DFT results

AlBN₂ (space group Cm), +4.5% uniaxial strain along [010]
functional: RPBE
calculated band gap: 2.8 eV